| compound | symmetry | case | functional | remark | result |
|---|---|---|---|---|---|
| otherwise adsorbate-free Si(001)-(2×1) capped by one monolayer of Ge | - | reaction PHC(CH3)3* → PH* + H* + CH2C(CH3)2(g) (β-hydride elimination; the group's β H atom goes to a surface Ge atom that is two bonds from its site) at the two atoms of one dimer (Ge-PHC(CH3)3 and Ge-H), surface supercell of 2.36 nm² | HSE06-D3(BJ)//r2SCAN+rVV10 | not checked against measurements | barrier height 2.49 eV; activation energy of the reverse reaction starting from an intermediate 1.50 eV |
| initially bare ZrN(100), after replacing 9.5 N per nm² by 2 O each | - | cell area 0.84 nm² | r2SCAN+rVV10 | a rebuilt layer, which a real surface needn't reach; the slab may be too thin | work function Φ 2.93 eV; change in surface work function compared with the surface before modification 0.65 eV |
| wurtzite Al0.67Sc0.33N with Y on 16.7% of the cation sites | - | (0001) film at +3% biaxial strain, one quasi-random Al24Sc16Y8N48 cell, uniform polarization reversal through the layered hexagonal structure | r2SCAN+rVV10 | - | transition-state volume per cation 24.05 Å3; c/a ratio at the transition state 1.288; calculated E_gap (at the transition state) 1.4 eV |
| Pca2₁ HfO2 with 6.25% Er on cation sites, compensated by vacancies on 1.56% of O sites | - | film orientation (111), biaxial strain +2%, one Hf30Er2O63 SQS, switching path: uniform, via Pbcm, oxygen through the cation planes | GGA-PBEsol | not checked against measurements | ferroelectric switching barrier 175.1 meV per formula unit; ΔE between final and initial polarization states, E_final − E_initial, with dopants kept on their original sites -3.1 meV per formula unit; Psp (half the switching charge along c) 70.1 μC/cm² |
| amorphous InGaZnO_x (In/Ga/Zn molar ratio 1/3/2) | - | O atom (bonded to 2 Ga and 1 Zn at 1.82 to 2.04 Å), undefected host, quenched structure no. 8 | r²SCAN | such values missed their lab check; a learned potential made the glass | ¹⁷O quadrupolar coupling constant C_Q 5.63 MHz; asymmetry parameter of the nuclear quadrupole interaction 0.57 |
| cubic Y2O3 | Ia-3, No. 206 | interstitial calcium atom (Ca_i), in the lowest-energy configuration along its migration path | HSE | not checked against measurements | lowest eigenvalue of the elastic dipole tensor in charge state +2, with the Fermi level at the VBM (positive for lattice expansion) 9.3 eV; elastic dipole tensor, middle principal component, q = +2, EF at VBM, positive if the defect expands the lattice 9.3 eV; highest principal component of the elastic dipole tensor, P_max (charge state +2, Fermi level at the valence band maximum, positive for expansion of the host) 11.4 eV |
| cyclo-C(CC)CCCHCH/RuAl(110) (Al/Ru termination) | - | - | optB88-vdW//rev-vdW-DF2 | the same calculation in rev-vdW-DF2 missed its lab check | E_f (vs. CH4(g), H2(g)) 8.95 eV |
| the reaction CH3OH* → CH2OH* + H* on Ru(0001) precovered with 1.9 (MeCp) per nm² | - | 1.59 nm² cell | optB88-vdW//rev-vdW-DF2 | the same calculation in rev-vdW-DF2 missed its lab check on clean surfaces' barriers; the clean surface's cell may differ in width | difference in gas-referenced transition-state energy between the covered and clean surfaces (covered − clean) 0.12 eV |
| AlN (P63mc) with S on 2.78% of the N sites (1.3×10²¹ cm⁻³) | - | periodic array of neutral dopants, at the undoped r2SCAN lattice, site symmetry m, no spin-orbit coupling | HSE06 on r2SCAN geometries | not checked against measurements | calculated Eg (undoped host) 5.582 eV |
| the aqueous cleavage of the Ge-O bond of Ge(OH)3-OGe(OH)3 (a cluster model of GeO2) by HF2⁻ | - | 4 further explicit waters, etchant at 1 mol/L, associative path | PBE0-D3(BJ)/SMD//B3LYP-D4 | this method missed its lab check | G(reactant complex) − G(separated reactants) at 25 °C -4.0 kJ mol⁻¹; Gibbs free energy change at 25 °C from the separated reactants to transition state 1 (Ge-F bond-forming step) 19.7 kJ mol⁻¹; ΔG(INT1, adduct) at 25 °C relative to separated reactants 1.0 kJ mol⁻¹; ΔG of the second intermediate vs. separated reactants (adduct, 25 °C) 5.5 kJ mol⁻¹; free energy of the third transition state (Ge-O bond breaking) with respect to the isolated reactants at 25 °C 16.6 kJ mol⁻¹; relative free energy of the product complex (PC) at 25 °C, with the sum of the isolated reactants set to zero -19.9 kJ mol⁻¹ |
| Si-site Co at the symmetric tilt grain boundary with (112) boundary plane and [1-10] tilt axis in C11b WSi2 | - | solute on the Si site 2.8 Å away from the interface plane, boundary area of 0.82 nm² per solute atom | r²SCAN | not checked against measurements | segregation energy E_seg (zero: solute substituting in bulk WSi2, negative: bound) -0.32 eV |
| Mo(CH2CHCH2)4* dissociation to Mo(CH2CHCH2)3(CH2CHCH)* + H* on CO/Mo(110) with 9.1 CO species/nm² | - | A = 1.75 nm² | rev-vdW-DF2 | this method missed its lab check on clean surfaces' barriers; a lower path may have been missed | TS energy vs. gas-phase reactant -0.49 eV |
| GaAs(110) surface carrying 2.2 adsorbed oxygen atoms per nm², with no adsorbates beforehand | - | cell area 1.35 nm² | r2SCAN+rVV10 | a rebuilt layer, which a real surface needn't reach; from a provisional projection | initial-state average ICOHP of the back bonds to As left unbroken, for surface Ga that gains 2 added O neighbours -5.40 eV; bond-averaged ICOHP for intact back bonds from surface Ga with 2 added O to neighboring As, after modification -4.79 eV |
| individual tungsten atom adsorbed on the (110) surface of copper under an equibiaxial compressive strain of 3% | - | - | transition-state theory on RPBE with r2SCAN+rVV10's prefactor | not checked against measurements; the adatom is metastable, as it's lower once it enters or rearranges the surface; the adatom is partly embedded, or the surface buckles under it; the prefactor is assumed, and may be tenfold off | surface exchange rate per path for the adatom at 25 °C 1.1e+10 s⁻¹; surface exchange rate per path for the adatom at 100 °C 3.9e+10 s⁻¹; surface exchange rate per path for the adatom at 250 °C 1.7e+11 s⁻¹ |
| (2×1)-reconstructed Ge(100) surface with each dimer atom capped by one H | - | C atom (in C2H5; bonded to 3 H and C) of the adsorbed product of the step Ge-H* + ZnEt2 → Ge-Et* + ZnHEt, 0.78 nm⁻² coverage | HSE06 ΔSCF on r2SCAN+rVV10 geometries | the product may have lower forms | C 1s core ionization energy (relative to the vacuum level of the surface with no adsorbate, calibrated using one experimental peak) 289.31 eV |
| MgF2 (110) | - | ligand transfer F* + SiCl3(CH3) → Cl* + SiFCl2(CH3), which hands Cl to a top Mg atom (originally bonded to 5 F), cell area 1.58 nm² | rev-vdW-DF2//r2SCAN+rVV10 | r2SCAN+rVV10 missed its lab check on barriers | intrinsic barrier from the adsorbed state 0.80 eV; apparent activation barrier relative to the separated reactants 0.02 eV; barrier for the reverse step, starting from the adsorbed products 0.44 eV |